Calculations on monoclinic Ag7In2Sn [Cm, #8] with PET-OMat-S (machine-learned potential) yield an arithmetic mean of the Voigt and Reuss shear moduli of 13.21 GPa, a Young's modulus (Voigt–Reuss–Hill average) of 37.25 GPa, a highest Gamma-point phonon wavenumber of the calculated cell of 131.6 1/cm, a ΔE_mix vs. C2/m Ag7Sn3 and C2/m Ag7In3 of 1.358 meV/atom, a Voigt-Reuss-Hill Poisson ratio ν_VRH of 0.409 and a vL (polycrystal) of 3.037 km s⁻¹.

Calculations on a germanium atom occupying a sulfur lattice site (Ge_{S}) in orthorhombic InS [Pnnm, #58] (1 out of 16) with DFT-r2SCAN yield an a-axis lattice constant of 4.990 angstrom, a lattice parameter b of 10.53 angstrom, a unit-cell parameter c of 3.979 angstrom, a mean dopant-site bond length (CN = 3) of 2.500 angstrom and a per-atom volume change ΔV/V0 of 5.159 %.

With DFT-PBEsol, we obtain for Y2Ir3NiAl4 [P-4m2] (remark: doubtful: it relaxed to a cell whose proportions differ from the given one's by over 8%) a N(E) within ~0.4 eV of EF of 0.554 states/eV per atom.

Calculations on the (110) face of vacancy-ordered double perovskite Rb2PdBr6 [Fm-3m, #225] (thickness t = 3.6 Å) with r2SCAN+D3(BJ)-ATM yield an ionisation energy of 6.58 eV.

Calculations on the (010) face of orthorhombic Sr2AgGa [Amm2, #38] (thickness t = 6.8 Å) with DFT-r2SCAN yield a work function Φ of 3.01 eV.

Calculations on a gallium atom occupying a nickel lattice site (Ga_{Ni}) (next to 4 Fe and 8 Ni) in triclinic Fe4Pt4Ni5 [P-1, #2] (1 out of 10) with PET-OMat-S (machine-learned potential) yield a ΔE_sub of -0.45 eV.

With DFT-r2SCAN, we obtain for a neutral missing cesium atom (V_{Cs}) in orthorhombic CsGaP [Immm, #71] (30-atom host supercell) a mean outward displacement of first-shell atoms from the defect site of -0.015 angstrom and a displacement d_max of the most displaced host atom of 0.376 angstrom.

With vdW-DF2, we obtain for a lanthanum atom occupying a barium lattice site (La_{Ba}) in rhombohedral BaIrF6 [R-3m, #166] (1 out of 8) (remark: doubtful: it includes the strain energy of another functional's geometry) a ΔE_sub of -2.17 eV.

With DFT-r2SCAN, we obtain for the neutral nitrogen interstitial (N_{i}) in tetragonal Rh4ZnGe2 [P4/mmm, #123] (28-atom host supercell) a displacement d_max of the most displaced host atom of 0.423 angstrom.

With HSEsol+SOC, we obtain for LiLa2SbO6 [P21/c] a calculated direct band gap of 6.227 eV.

Calculations on the (11-20) face of rhombohedral Cd5SSe3Te [R3m, #160] (thickness t = 8.6 Å) with PBEsol+D3 yield an ionisation energy of 5.57 eV.

Calculations on orthorhombic Y4CSeS [Imma, #74] with PET-OMAD-S (machine-learned potential) yield a volume per atom of 23.2 Å^3/atom.

Calculations on a nitrogen atom occupying an oxygen lattice site (N_{O}) in tetragonal CaWO4 [I41/amd, #141] (1 out of 24) with r2SCAN0 yield a calculated electronic gap between occupied and empty levels of 3.448 eV and a total spin magnetic moment of the cell of 1 μB.

With DFT-PBEsol, we obtain for a titanium atom occupying a vanadium lattice site (Ti_{V}) (next to 4 Mo, 4 Pd and 6 V) in tetragonal V3Mo2Pd [P4/mmm, #123] (1 out of 12) a N(E) within ~0.4 eV of EF of 0.953 states/eV per atom.

Calculations on the neutral nitrogen self-interstitial (N_{i}) in hexagonal HfZr2N3 [P-6m2, #187] (48-atom host supercell) with HSEsol yield a N(E) within ~0.4 eV of EF of 0.193 states/eV per atom.

With DFT-PBEsol, we obtain for monoclinic Al2Si2S5O [Cm, #8] (remark: doubtful) an effective mass of electrons of 0.59 m0.

Calculations on the (110) face of cubic MnPtCuAl [F-43m, #216] (thickness t = 10.6 Å) with DFT-r2SCAN yield a surface energy σ of 1.49 J m⁻².

Calculations on a two-dimensional crystal of trigonal MnCr2O8 [P-3, #147] (1L) with HISS yield an effective mass of electrons of 3.57 m0.

With r2SCAN+SOC, we obtain for the (110) face of tetragonal Ti5Se4 [I4/m, #87] (thickness t = 6.8 Å) (remark: doubtful: it includes the strain energy of another functional's geometry) a surface energy σ of 0.55 J m⁻².

With DFT-r2SCAN, we obtain for HfZrZn4 [F-43m] an a-axis lattice constant of 7.312 angstrom.

Calculations on a lead atom occupying a tin lattice site (Pb_{Sn}) (site 1 of 2) in tetragonal InSn3Te4 [P4/mmm, #123] (1 out of 12) with r2SCAN+SOC (remark: doubtful: it includes the strain energy of another functional's geometry) yield a ΔE_sub of -0.30 eV.

With DFT-HSE06, we obtain for a silver atom occupying a bismuth lattice site (Ag_{Bi}) in tetragonal Sc5SnBi4 [I4/m, #87] (1 out of 12) a ΔE_sub of 1.80 eV.

Calculations on the (110) face of orthorhombic AgBiSF2 [Cmcm, #63] (thickness t = 11.0 Å) with DFT-r2SCAN yield an electron affinity χ of 3.23 eV.

With DFT-PBEsol, we obtain for a niobium atom occupying a tungsten lattice site (Nb_{W}) in triclinic K2WO3S [P-1, #2] (1 out of 4) a total spin magnetic moment of the cell of 1 μB and a maximum site-projected spin moment of 0.399 μB.

Calculations on rhombohedral Ca2MnI6 [R-3, #148] with optB88-vdW yield a maximum site-projected spin moment of 4.585 μB.

With r2SCAN+SOC, we obtain for a chlorine atom occupying a sulfur lattice site (Cl_{S}) in a sheet of Ta2S (1 out of 8) (remark: doubtful: it includes the strain energy of another functional's geometry) a ΔE_sub of 0.76 eV.

Calculations on the (100) face of tetragonal IrPdGe [P4/nmm, #129] (thickness t = 7.7 Å) with DFT-r2SCAN yield a work function Φ of 4.92 eV.

With DFT-PBEsol, we obtain for Ti5N [C2/c] a formation energy of -0.71 eV/atom.

With DFT-PBEsol, we obtain for an yttrium atom occupying a zirconium lattice site (Y_{Zr}) in monoclinic MgZrNb2O8 [P2, #3] (1 out of 4) a total spin magnetic moment of the cell of 0.997 μB and a maximum site-projected spin moment of 0.091 μB.

With DFT-PBEsol, we obtain for the (010) face of monoclinic RuRh2Co2Al5 [Cm, #8] (thickness t = 4.1 Å) a N(E) within ~0.2 eV of EF of 0.806 states/eV per atom, an electron spin polarization in an energy window around EF of -32.63 % and a maximum site-projected spin moment of 1.174 μB.

With DFT-HSE06, we obtain for Hf2Se3 [C2/c] (remark: doubtful: it includes the strain energy of another functional's geometry) a formation energy of -1.35 eV/atom.

With DFT-HSE06, we obtain for Si substituting for P (site 3 of 4) in In5Ga3P4As4 [R3m] (1 in 12) a ΔE_sub of 2.12 eV.